Calculated properties

compound	space group	method	result
PbGe2S3	Cmc2_1	HSE06 hybrid DFT	computed electronic band gap 1.40 eV
KTaB2O6	Pmn2_1	r2SCAN meta-GGA	D_calc 4.16 g cm⁻³; energy above the convex hull of competing phases 13 meV per atom; cohesive energy 6.59 eV/atom
BaC4O4	I-4m2	HSE06, on the structure from r2SCAN	HSE06 electronic dielectric constant 2.73
TiVH3	P4/nmm	r2SCAN meta-GGA	energy above the convex hull of competing phases 14 meV per atom; Fermi-level density of states 0.28 per eV per atom
Cs2Br3Cl3	Pmc2_1	r2SCAN+rVV10	dn_avg/dP 58.11 10⁻³ per GPa; largest stress-optical coefficient 140 per TPa; maximum acousto-optical figure of merit n⁶p²/(ρv³) for longitudinal sound waves 165.7 10⁻¹⁵ s³/kg; max. Brillouin FOM (n⁷p²/ρv) 1801.1 10⁻⁹ m² s/kg
TmIr3B2	P6/mmm	r2SCAN meta-GGA	D_calc 16.10 g cm⁻³; energy above the convex hull of competing phases 5 meV per atom; Fermi-level density of states 0.30 per eV per atom
LiAl3	P6_3/mmc	r2SCAN meta-GGA	room-temperature resistivity 7.3 μΩ-cm
CdSnTeO6	P312	a calculation of effective masses (r2SCAN on HSE06's structure, without spin-orbit coupling)	average hole effective mass 4.33 mₑ; electron effective mass for density of states calculations 0.27 mₑ; effective electron mass m_n* in the direction of lowest mass 0.27 mₑ; m*_e along the heaviest axis 0.31 mₑ; energy separation to the next conduction band at the CBM 4.38 eV; hole DOS mass 8.06 mₑ